DFT results

Co4Ga (space group No. 2) | DFT (r2SCAN) | formation energy from the elements: -0.02 eV atom⁻¹
KCdNpCl6 (space group P-31c) | r²SCAN+U | formation energy from the elements: -2.01 eV atom⁻¹
Ca2ZnGa (space group No. 225) | DFT (r2SCAN) | formation energy from the elements: -0.38 eV atom⁻¹
Ca4Pt2Zn3 (space group C2/m) | DFT (r2SCAN) | formation energy from the elements: -0.61 eV atom⁻¹